DFT results

PBEsol run on Al1 Ga3 N3 Sb1 in Cm, -1.2% (001) biaxial strain finished: volume = 14.3 Å³ per atom
vdW-DF3-opt2 run on ordered Mg0.25Zn0.75Se in P-43m finished: volume = 23.7 Å³ per atom
HSE06 run on Cu3AgCl4 in I-42m finished: volume = 21.9 Å³ per atom
r²SCAN run on Ge2 O8 Ta1 Y1 in I-4m2 finished: volume = 11.9 Å³ per atom